First-principles data

With r2SCAN+rVV10, we obtain for a neutral vacant Ge site in Mn6BGe2 (space group P31m) (27-atom supercell, elemental reference states) a formation energy of 2.5 eV.

Calculations on a neutral vacant In site (site 2 of 2) in RbScIn2Cl6 (space group R3) (30-atom supercell, elemental reference states) with PBEsol yield a formation energy of 0.7 eV.

Calculations on a neutral vacant Sc site in Sc3SnO (space group Pm-3m) (35-atom supercell, elemental reference states) with r2SCAN yield a formation energy of 0.0 eV.

With r2SCAN+D3(BJ)-ATM, we obtain for a neutral C vacancy (next to 2 Ti and 4 V) in TiVC (space group I-4m2) (30-atom cell, from the pure elements) a formation energy of 2.7 eV.

Calculations on neutral antisite Rh on the P sublattice in BaRh2P2 (space group I4/mmm) (25-atom supercell, elemental reference states) with LDA yield a formation energy of 1.5 eV.

With HSE06, we obtain for a neutral vacant N site (next to 1 Al) in In3Al3N4P2 (space group P1) (24-atom supercell, elemental reference states) (remark: doubtful: it includes the strain energy of another functional's geometry) a formation energy of 2.5 eV.

With r2SCAN+rVV10, we obtain for the neutral O self-interstitial in SrHOI (space group P63mc) (32-atom supercell, elemental reference states) a formation energy of 0.3 eV.

Calculations on a neutral vacant La site in CaLaPTe (space group R3m) (28-atom supercell, elemental reference states) with LDA (remark: doubtful) yield a formation energy of 7.2 eV.